Simulation summary

DFT (PBEsol) gives KRh(CN)2 in Amm2, no. 38 a calculated band gap of 0.00 eV.
HSE06 hybrid DFT gives ordered K0.5Li0.5SbO3 in P-31m, no. 162 a calculated band gap of 4.97 eV.
r²SCAN+D4 gives (As4S4)2(SBr2) in P1, no. 1 a calculated band gap of 1.75 eV.
r²SCAN+rVV10 gives AgHgSBr in Pmc2_1, no. 26 a calculated band gap of 1.83 eV.
r²SCAN+rVV10 predicts that BaSrTaMoO6 in F-43m, no. 216 has a calculated band gap of 0.25 eV.
HSE06 hybrid DFT predicts that BiB2O3F3 in P1 has a calculated band gap of 5.84 eV.
GW (G₀W₀@r²SCAN) predicts that Rb2O in P4_2/mnm, no. 136 has a calculated band gap of 1.60 eV.
HSE06 hybrid DFT gives La2TeI2 in R-3m, no. 166 a calculated band gap of 0.00 eV.
r2SCAN meta-GGA gives LiHoO2 in I4_1/amd, no. 141 (remark: 4f levels left out) a calculated band gap of 4.93 eV.
DD-r²SCANH predicts that Be5(BF4)2F8 in C2, no. 5 has a calculated band gap of 15.05 eV.
r2SCAN meta-GGA predicts that Li2VO3 in C2/m has a calculated band gap of 0.95 eV.
G0W0 with spin-orbit coupling gives BaGaAlTe4 in P4/nbm, no. 125 a calculated band gap of 1.91 eV.
HSE06 hybrid DFT predicts that Li2AuP in Cmcm, no. 63 has a calculated band gap of 0.00 eV.
HSE06 hybrid DFT predicts that Li8Sb2Se in I4/mmm, no. 139 has a calculated band gap of 1.48 eV.
HSE06 hybrid DFT gives Cs2Hg3Te4 in Pbcn, no. 60 a calculated band gap of 1.87 eV.
DD-r²SCANH with spin-orbit coupling gives Pb2ZnWO6 in R3, no. 146 a calculated band gap of 3.92 eV.